Calculated properties

We ran GGA-PBE on a 2D form of molybdenum(IV) sulfide (MoS$_2$) (ε = +1% along the shortest lattice translation, zero transverse strain) and found that its average nearest-neighbour interatomic distance is 2.411 Å, its separation of the outermost nuclei along the surface normal is 3.115 Å, its min. S–1NN distance is 2.411 Å and its longest S–neighbour distance in the first coordination sphere is 2.418 Å.

We ran r²SCAN on Mg$_3$Zn$_2$CdS$_3$Se$_3$ (space group P31m) and found that its mean atomic volume is 23.7 A^3/atom.

We ran GGA-PBEsol on LaYS3 (space group P3m1) (+1% uniaxial strain along [11-20], other dimensions held) and found that its E$_{strain}$ is 0.720 meV/atom and its uniaxial normal stress (compression negative) is 1.010 GPa.

When MnFeNi (space group Cm) (-0.75% uniaxial strain along [010]) is calculated with MEAM (force field), the E$_{strain}$ is 0.356 meV/atom and the uniaxial normal stress (compression negative) is -1.332 GPa.

We ran rev-vdW-DF2 on HfTiSi$_2$ (space group Pmc2$_1$) (remark: doubtful) and found that its density of states at the Fermi level is 0.256 states/eV per atom.

When YGaAl$_2$N$_4$ (space group P-42m) is calculated with GW (G0W0 from PBE), the theoretical band gap E$_g$ is 2.94 eV.

We ran GGA-PBEsol on Ge$_5$Si$_7$ (space group Cm) ((001) in-plane biaxial strain of +0.5%) and found that its mean atomic volume is 21.4 A^3/atom.

When zinc-blende SnGe ((001) in-plane biaxial strain of +3%) is calculated with DFT-LDA (remark: without LO-TO splitting), the highest Γ-point phonon frequency is 228 cm^-1.